compound  space group  case  functional  average DOS within approximately ±0.4 eV of the Fermi level [states/eV per atom]
rhombohedral MnV3Zr2  R-3m  -  HSEsol  0.797
hexagonal MgNY2  P63/mmc  -  optPBE-vdW  0.876
Hf2Sn  I4/mcm  As substituting for Sn, 1 in 8  OFR2  0.429
kotulskite (PdTe)  P63/mmc  neutral palladium self-interstitial, 32-atom supercell  HSE06  0.416